Within PBEsol ΔSCF on r2SCAN+rVV10 geometries, a C atom (bonded to 3 H and C; one of 4 alike) of intact adsorbed Hf(NEtMe)4 on bare Mo(110) surface (adsorbed at a surface density of 0.65 × 10¹⁴ per cm²) (remark: its lab check passed, but had no case like this; a charge-transfer final state, so the main line may lie higher) is found to have a C 1s binding energy (referenced to the Fermi level, calibrated to one measured line) of 285.36 eV. A C atom (bonded to 3 H and C) of intact adsorbed EtOH on wurtzite ZnO(10-10) fluorinated to 11.9 F/nm² (adsorbed at a surface density of 0.75 × 10¹⁴ per cm²) was studied in PBEsol ΔSCF on r2SCAN+rVV10 geometries (remark: not checked against measurements; the surface is metastable, as it has a lower form), where its ΔBE C 1s (ref. C bonded to 3 H and C in gas-phase EtOH) equals -0.03 eV. Within r2SCAN ΔSCF on r2SCAN+rVV10 geometries, a surface O atom (bonded to H and 2 Hf, and to Zr of the adsorbate; 1.1 Å below the adsorbate-free surface's top heavy atom) beside the adsorbed product of the step O-H* + Zr(NMe2)4 → O-Zr(NMe2)3* + HNMe2 on amorphous HfO2 with a surface OH density of 6.7 nm⁻² (adsorbed at a surface density of 0.84 × 10¹⁴ per cm²) (remark: its lab check passed, but had no case like this; one small patch, and a learned potential made the glass; the product may have lower forms) is found to have an O 1s binding energy (referenced to the vacuum level of the adsorbate-free surface, calibrated to one measured line) of 536.85 eV, a ΔBE(O 1s) vs. the substrate peak of 2.50 eV, an O 1s initial-state shift vs. the substrate line of 1.54 eV and a final-state contribution to the O 1s core-level shift relative to the substrate peak of 0.96 eV. Within HSE06 ΔSCF on r2SCAN geometries, the point defect Ag_i in 4H-carborundum [P63mc, #186] (4H polytype, charge +1, atom: Ag with 6 C at 2.11 to 2.52 Å and 6 Si at 2.26 to 2.45 Å, part of the defect) (remark: such values missed their lab check, which had only other elements) is found to have an Ag 3d XPS chemical shift vs. Ag on the Si site (q = -3) of 4.24 eV. Within PBEsol on HSE06 geometries, the point defect V_Ga in monoclinic gallia (charge +1, spin 1, on the Ga site with 4 O at a mean 1.84 Å, about C1 symmetry, nucleus: Ga with 6 O at 1.91 to 2.17 Å, 8.55 Å from the atom with the most spin) (remark: a lower, rearranged state exists; the state is in doubt) is found to have a ⁶⁹Ga quadrupolar coupling constant C_Q of 22.7 MHz and a N↑ − N↓ in the atom's Voronoi cell of 0.000 electrons. Solute Ga atoms in orthorhombic titanium disilicide [Cmcm, #63] (element-rich limits at μ_i = μ_i(pure element) or where a vacancy formation energy reaches zero, other compounds neglected) was studied in optB86b-vdW on r2SCAN geometries (remark: the same calculation in r2SCAN missed its lab check), where its Q (V_Si mechanism, equilibrium, Ti-rich, from the most stable site) equals 0.72 eV and its Si-rich equilibrium activation enthalpy of diffusion via V_Si, with its most stable site as the zero of energy equals 1.57 eV. Within HSE06 on r2SCAN+rVV10 geometries, 2H-MoS2 (P63/mmc) with Ge on 2.08% of the S sites (7.7×10²⁰ cm⁻³) (bulk layered crystal, periodic array of neutral dopants, at the undoped r2SCAN+rVV10 lattice, no spin-orbit coupling) (remark: not checked against measurements) is found to have a computed energy gap of the pure host crystal of 1.489 eV and a computed gap between occupied and unoccupied bands of the doped supercell at the sampled k-points of 0.543 eV. Within r2SCAN, an In atom (bonded to 6 O; to 5 O without the defect; 3.44 Å from the defect) at an O vacancy holding two H (charge 0; as two H on metals; the missing O was bonded to 3 In; nearest metals In at 2.2 Å, In at 2.3 Å, In at 2.4 Å, In at 3.2 Å and In at 3.2 Å) in amorphous In2O3 (remark: such values missed their lab check, which had only other elements; a learned potential made the glass) is found to have a C_Q (e²qQ/h) of ¹¹⁵In of 252 MHz and a quadrupolar asymmetry of 0.70. gaseous Mn(EtCp)(OH) (name: (ethylcyclopentadienyl)(hydroxo)manganese) was studied in G0W0@ωB97X-D3(BJ)//ωB97X-D3(BJ) (remark: not checked against measurements), where its ionisation energy of occupied level 19, counted from the highest, degenerate levels grouped equals 13.6 eV, its ionisation energy of occupied level 20, counted from the highest, degenerate levels grouped equals 13.7 eV, its ionisation energy of occupied level 21, counted from the highest, degenerate levels grouped equals 13.8 eV, its ionisation energy of occupied level 22, counted from the highest, degenerate levels grouped equals 13.9 eV, its ionisation energy of occupied level 23, counted from the highest, degenerate levels grouped equals 14.6 eV and its ionisation energy of occupied level 24, counted from the highest, degenerate levels grouped equals 14.7 eV. The point defect Rh_Hf in hafnium zirconate [Pc, #7] (net spin moment: 1 μB for charge -2, 0 μB for charge -3, metastable defect configuration for charge -2) was studied in r2SCAN + one-dimensional multiphonon theory with HSE06 coupling (remark: depends on where the coupling is taken; such values missed their lab check badly, and real capture can be far faster), where its electron capture cross section by direct multiphonon emission at room temperature for the defect in charge state -2 equals 1.1e-18 cm². Within r2SCAN+rVV10//rev-vdW-DF2, the reaction Al(CH3)3Cl* → Al(CH3)3* + Cl* on Al/Cu-terminated θ-CuAl2(101) (remark: this method puts whole depositions too far uphill) is found to have a ΔE of reaction with adsorbates at infinite separation of -0.49 eV. Within PBEsol, the Ga impurity on the (111) surface of cubic copper [Fm-3m, #225] (fcc-site adsorption of atomic Ga on the terrace, line density 1 per 7.6 Å of step, non-reconstructed (332) vicinal face with close-packed B steps (triangular risers), 11.7 Å terrace width) is found to have a perpendicular distance d_⊥ above the bulk-terminated terrace of 1.87 angstrom and a shortest Ga-Cu interatomic distance of 2.43 angstrom. Within r2SCAN+rVV10, a surface O atom (bonded to H and 2 Ti; level with the adsorbate-free surface's top heavy atom) beside the adsorbed product of the step H2 → H* + H* (H2 dissociates at a bond to H) on bare TiO2 rutile (110) surface (adsorbed at a surface density of 0.87 × 10¹⁴ per cm²) (remark: the product may have lower forms) is found to have a bond distance R(O–H) of 0.97 angstrom and a bond distance R(O–Ti) of 2.01 angstrom. Within r2SCAN+rVV10 on rescaled rev-vdW-DF2 geometries, outward diffusion of H at the TiN(100) surface (1.4 H atoms/nm², from its most stable site 2.15 to 4.3 Å deep to that up to 2.15 Å deep) (remark: not checked against measurements) is found to have an overall activation barrier E_a (not ZPE-corrected) of 0.79 eV. Within RPBE//rev-vdW-DF2, the reaction SiH3Cl* → SiH2Cl* + H* on Si-terminated TaSi2(10-12) precovered with 3.9 N(CH3)2 per nm² (1.53 nm² cell) (remark: a pose with a barely broken bond is lower; an adsorbed state may be short-lived; the saddle has no imaginary mode on a rigid slab; the layer rearranges into a higher form than its reference, and a lower one may exist; the reactant is unbound in this method, so this means little) is found to have an E_TS − E_IS, with the adsorbed reactant as initial state of 0.62 eV. H_i near the a-Al2O3/bixbyite In2O3(001) interface (2.6 Å into the bixbyite In2O3 from interface 2, bonded to 1 O at charge +1, bonded to 1 In at charge -1, Fermi level at the VBM of bixbyite In2O3, against H2 molecules) was studied in r2SCAN (remark: one site in one model; not checked against measurements), where its E_form(q = +1) equals -2.02 eV, its E_form(q = 0) equals 2.49 eV and its E_form(q = -1) equals 4.02 eV. F on O's site next to Nb on Zr's site in monoclinic ZrO2 [P21/c] (in its lowest form at each charge) was studied in DD-r2SCAN (remark: the pair may not be bound; its two charges lie on unlike sites or axes; not checked against measurements), where its (+2/+1) thermodynamic transition level above the valence band edge equals 3.83 eV, its rate of change with pressure of E_T − E_V for the (+2/+1) level equals 16 meV/GPa and its pressure coefficient of the energy separation from the (+2/+1) level up to the CBM equals -14 meV/GPa. Within HISS, a Si dangling bond (backed by two C and one N) with added OH near the interface of nitrided SiO2 on 4H-SiC(11-20) (distance 0.7 Å from interface 2 into 4H-SiC) (remark: one site in one model; the site was built around H, so may be tight; a lower structure may be missing; its depth differs with its charge; not checked against measurements) is found to have an energy released on binding a free OH radical (positive if bound), charge 0 throughout of 5.49 eV, a binding energy (positive if bound) relative to a free OH radical (Fermi level at the VBM of 4H-SiC) of 3.84 eV, a binding energy (positive if bound) relative to a free OH radical (Fermi level at mid-gap of 4H-SiC) of 5.49 eV and a binding energy (positive if bound) relative to a free OH radical (Fermi level at the CBM of 4H-SiC) of 5.05 eV. Within rev-vdW-DF2 with HSE06 band edges, substitutional bismuth on the aluminum site in GaAl7N8 [#8] (ordered alloy, Wyckoff position 4b coordinated by 4 N atoms at 1.89 Å on average, using elemental reservoirs) (remark: not checked against measurements) is found to have a formation energy ΔE_f with the Fermi level at the center of the bandgap of 7.36 eV and a most stable charge state with the Fermi level at midgap of 0.00 e. Within r2SCAN+rVV10, HfO2 in the polar orthorhombic (Pca2₁) phase with anion-site N (3.12%) and compensating vacancies on 1.56% of the O sites (constrained to polar-phase (001) (ε_biaxial = -2%), own most stable orientation, Hf32O61N2 per cell) is found to have a cell volume normalised by the number of cation sites of 33.08 Å3 and a mean biaxial stress (tension positive) of -1.5 GPa. Within HSE06, the (Hf_La + V_O) complex in A-type lanthanum(III) oxide (charge-state-specific ground-state geometry) (remark: the supercell may bias an open shell's anisotropy; not checked against measurements) is found to have a linear strain dependence of the formation energy under in-plane biaxial tension on (001), defect charge +2, Fermi level pinned at the valence band edge of 212 meV/%, a minimum ∂E_form/∂ε over orientations, uniaxial tension along [100] with lateral relaxation, charge state +2, Fermi level at E_v of 35 meV/% and an upper limit over orientations of the formation energy vs. tensile strain slope, uniaxial stress along [100], charge +2, Fermi energy at the valence band edge of 38 meV/%. Within r2SCAN+rVV10, Hf0.5Zr0.5O2 in the orthorhombic Pbcn structure (epitaxially strained to the (011) plane of the polar phase at +2% biaxial strain, in its own lowest-energy orientation, single Hf16Zr16O64 SQS) is found to have an effective coordination number of hafnium of 5.9, an average first-shell bond length of Hf of 2.079 angstrom, an effective coordination number of zirconium of 5.8, an average first-shell bond length of Zr of 2.094 angstrom, an effective coordination number of oxygen of 2.9 and an average first-shell bond length of O of 2.087 angstrom. Vanadium replacing Si in tetragonal tungsten silicide [I4/mmm, #139] was studied in RPBE on r2SCAN geometries (remark: not checked against measurements; may not be converged with the cell's size), where its solution energy of V relative to bulk V and bulk Si equals 1.75 eV. Within r2SCAN+rVV10, a 3-atom Cu cluster on bare cubic TaN(100), distorted (lowest form found, unreacted with the surface) (remark: this method missed its lab check; the slab's magnetism may be an artefact; a soft, vacancy-free slab, unlike the real crystal) is found to have an island binding energy per atom with respect to well-separated adatoms (> 0 if bound) of 0.57 eV.